Calculated properties

Task: estimate the r2SCAN meta-GGA result for an O vacancy plus N close to the interface between orthorhombic-phase HfO2(100) and amorphous SiO2 (orthorhombic HfO2 side, distance to interface 1 = 0.3 Å) (remark: one site in one model; a metastable level in HSE06; the defect moves or rebonds away from this site; includes a wider rearrangement of the stack; the same calculation in HSE06 missed its lab check).
Answer: trap level E_t(+5/+4) referenced to E_V of orthorhombic HfO2 1.54 eV, trap level E_t(+4/+3) referenced to E_V of orthorhombic HfO2 1.21 eV and trap level E_t(+3/+2) referenced to E_V of orthorhombic HfO2 1.45 eV